With PET-OMAD-S+D3(BJ) (machine-learned potential), we obtain for Li8OSe3 (Pm-3m, #221) (remark: doubtful: the cell and its end members may not have kept one structure) an energy of mixing from Li2O and Li2Se in the Fm-3m structure of 111.6 meV/atom.